First-principles data

| Formula | Symmetry | System | Theory | Remark | Result |
|---|---|---|---|---|---|
| neutral Sn atom interacting with a second neutral Sn atom in vacuum | - | lowest electronic state obtained, classical binary collision, repulsive part of the potential only, energy in the centre-of-mass frame | scalar-relativistic PBE0 | not checked against measurements | diffusion cross-section Q⁽¹⁾ at E = 100 eV 5.43 Å²; diffusion cross-section Q⁽¹⁾ at E = 300 eV 3.59 Å²; diffusion cross-section Q⁽¹⁾ at E = 1000 eV 2.05 Å²; diffusion cross-section Q⁽¹⁾ at E = 3000 eV 1.11 Å² |
| TiAl | P4/mmm | free-standing 1.02 nm thick (001) film, indices of the four-atom cell, 5 atomic layers, both faces Al-terminated, 300 K, current along [100] | PBEsol on rescaled r2SCAN geometries | not checked against measurements | ballistic Landauer conductance per unit width at μ − EF = -0.2 eV 11.3 G₀/nm; ballistic Landauer conductance per unit width at μ − EF = -0.1 eV 12.2 G₀/nm; ballistic Landauer conductance per unit width at μ − EF = +0.1 eV 6.26 G₀/nm; ballistic Landauer conductance per unit width at μ − EF = +0.2 eV 4.12 G₀/nm |